DFT results

At the r²SCAN level, BiPd6Y [P4/mmm, tetragonal] shows a N(E) within ~0.4 eV of EF of 0.413 states/eV per atom.
According to r2SCAN+SOC, Cd substituting for In in InAu2Bi [Pmmn] (1 in 8) has a N(E) within ~0.4 eV of EF of 0.353 states/eV per atom.
At the GGA-PBEsol level, the Sn(In) defect (4-fold site) in In4MgMnS8 [R3m, rhombohedral] (1 out of 8) (remark: not the ground state) shows a N(E) within ~0.4 eV of EF of 0.145 states/eV per atom, a spin polarization near the Fermi level of 22.24 %, a total magnetic moment per cell of 8.922 μB and a max. atomic spin moment ms of 4.246 μB.
According to r²SCAN, the neutral V(N) defect in In2NNi6 [Fm-3m, cubic] (36-atom supercell) (remark: doubtful: the average over energy may be far from the value at the Fermi level itself, and can even change the other way) has a N(E) within ~0.4 eV of EF of 0.594 states/eV per atom.
At the HSE level, the neutral V(Cu) defect (next to 12 Cu) in AgCu9 [P4/m, tetragonal] (30-atom supercell) shows a N(E) within ~0.4 eV of EF of 0.229 states/eV per atom.
According to HSEsol, Ca2PtSi [R3m, rhombohedral] has a N(E) within ~0.4 eV of EF of 0.514 states/eV per atom.
At the r²SCAN level, Pt substituting for Co in C15 HfCo2 [Fd-3m] (1 in 16) shows a N(E) within ~0.4 eV of EF of 0.787 states/eV per atom.
According to r²SCAN, the Br(N) defect in Co3N (tricobalt nitride) [P6322, hexagonal] (1 out of 6) has a N(E) within ~0.4 eV of EF of 0.760 states/eV per atom, a spin polarization near the Fermi level of -55.34 %, a total magnetic moment per cell of 29.71 μB and a max. atomic spin moment ms of 1.952 μB.
At the r2SCAN-L level, a neutral Yb vacancy in YbCu4In [F-43m] (24-atom cell) (remark: doubtful) shows a N(E) within ~0.4 eV of EF of 0.486 states/eV per atom.
According to r2SCAN+rVV10, the neutral V(Pd) defect in Hf2Ni9Pd [P4/mmm, tetragonal] (48-atom supercell) has a N(E) within ~0.4 eV of EF of 0.761 states/eV per atom, a spin polarization near the Fermi level of -48.70 % and a max. atomic spin moment ms of 0.821 μB.
At the GGA-PBEsol level, the Sc(Ti) defect in Fe4MnTi [F-43m, cubic] (1 out of 4) shows a N(E) within ~0.4 eV of EF of 0.980 states/eV per atom, a spin polarization near the Fermi level of 19.13 %, a total magnetic moment per cell of 38.49 μB and a max. atomic spin moment ms of 3.235 μB.
According to DFT-LDA, the Mn(Fe) defect in Al8Fe4Hf [I4/mmm, tetragonal] (25% Mn-doped) has a N(E) within ~0.4 eV of EF of 0.685 states/eV per atom, a spin polarization near the Fermi level of -6.62 %, a total magnetic moment per cell of 4.602 μB and a max. atomic spin moment ms of 1.302 μB.
At the r2SCAN+SOC level, the neutral Sr(In) defect (site 1 of 5) in In6IrSr [Pmma, orthorhombic] (32-atom supercell) shows a N(E) within ~0.4 eV of EF of 0.310 states/eV per atom.
At the HSE12 level, CuGe3Pt4Y2 [P-4m2, tetragonal] shows a N(E) within ~0.4 eV of EF of 0.369 states/eV per atom.
At the HSE level, the neutral v(V) defect in C3Ta5V [P3m1, trigonal] (36-atom supercell) shows a N(E) within ~0.4 eV of EF of 0.245 states/eV per atom.
At the DFT-LDA level, the neutral V(As) defect in AsMoP [C2/m, monoclinic] (36-atom supercell) shows a N(E) within ~0.4 eV of EF of 0.420 states/eV per atom.
At the r²SCAN level, BaGeIr [P4/nmm, tetragonal] shows a N(E) within ~0.4 eV of EF of 0.539 states/eV per atom.
According to optB88-vdW, Au7Rh [Fm-3m, cubic] has a N(E) within ~0.4 eV of EF of 0.607 states/eV per atom.
According to r²SCAN, a neutral Pt vacancy in Hf5Pt3 [P63/mcm] (32-atom cell) has a N(E) within ~0.4 eV of EF of 0.791 states/eV per atom.
According to rev-vdW-DF2, Pt8Te7Se [R3m] has a N(E) within ~0.4 eV of EF of 0.482 states/eV per atom and a PtTe–PtSe mixing energy (R-3m endmembers as reference) of 1.703 meV per atom.
According to r2SCAN+D3(BJ), the S(Br) defect in Br2IZr [Cmcm, orthorhombic] (1 out of 16) has a N(E) within ~0.4 eV of EF of 0.182 states/eV per atom.
At the r²SCAN level, a neutral Mg-on-Au antisite (site 4 of 5) in MgAu14Al [P4/mmm] (32-atom cell) shows a N(E) within ~0.4 eV of EF of 0.288 states/eV per atom.
At the HISS level, the neutral B(i) defect in Mg2Pd3Pt [Cmmm, orthorhombic] (36-atom supercell) shows a N(E) within ~0.4 eV of EF of 0.268 states/eV per atom.
At the rev-vdW-DF2 level, the Sb(Sn) defect (4-fold site) in AgPt2Sn4 [R-3m, rhombohedral] (1 out of 16) shows a N(E) within ~0.4 eV of EF of 0.363 states/eV per atom.
At the DFT-LDA level, the Ir(Pt) defect in PPd3Pt [C2/m, monoclinic] (1 out of 6) shows a N(E) within ~0.4 eV of EF of 0.521 states/eV per atom.
At the HSE12s level, Ca5Ge3 [I4/mcm, tetragonal] (remark: doubtful: the average over energy may be far from the value at the Fermi level itself, and can even change the other way) shows a N(E) within ~0.4 eV of EF of 0.415 states/eV per atom.
At the HISS+SOC level, Nb5Tl [Cmmm] shows a N(E) within ~0.4 eV of EF of 0.620 states/eV per atom.
According to r²SCAN, the Ti(V) defect (8-fold site) in Ag2V3 [I4/mmm, tetragonal] (1 out of 15) has a N(E) within ~0.4 eV of EF of 0.804 states/eV per atom.
At the r2SCAN+SOC level, vanadium replacing Hf in ordered Hf0.5Ti1.5Al [P-3m1, trigonal] (1 out of 6) shows a N(E) within ~0.4 eV of EF of 0.917 states/eV per atom.
At the rev-vdW-DF2 level, ordered Hf0.5Ti0.5Te3 [P1, triclinic] shows a N(E) within ~0.4 eV of EF of 0.378 states/eV per atom.
According to HSE, the neutral V(Zr) defect in ordered Hf0.25Zr0.75P [Pm-3m, cubic] (32-atom supercell) has a N(E) within ~0.4 eV of EF of 0.372 states/eV per atom.
At the GGA-PBEsol level, the neutral Ag(i) defect in Ag6Sn5 [C2/c, monoclinic] (44-atom supercell) shows a N(E) within ~0.4 eV of EF of 0.359 states/eV per atom.